Calculations on Nb2WCN2 [Amm2] (+4.5% shear strain between [010] and [001]) with r²SCAN yield an average distance from each atom to its closest neighbor of 2.191 Å, a shortest C nearest-neighbour distance of 2.219 Å and a d_max from C to its first coordination shell of 2.255 Å. Calculations on 1T-niobium diselenide [P-3m1] (uniaxially strained by +1.5% along [1-100], zero transverse strain) with rVV10 yield an average distance from each atom to its closest neighbor of 2.643 Å, a shortest Se nearest-neighbour distance of 2.643 Å and a d_max from Se to its first coordination shell of 2.650 Å. With PBEsol, we obtain for Sr2PdAuN [P4/mmm] (lattice fixed to that of Sr2PdCuN) an average distance from each atom to its closest neighbor of 2.419 Å and an average of the 2 shortest interatomic distances from the Au site of 1.829 Å. Calculations on GaAl2PSb2 [P3m1] (+3.6% biaxial strain in the (0001) plane, other dimensions held) with r²SCAN yield an average distance from each atom to its closest neighbor of 2.570 Å, a shortest Al nearest-neighbour distance of 2.379 Å and a d_max from Al to its first coordination shell of 2.699 Å.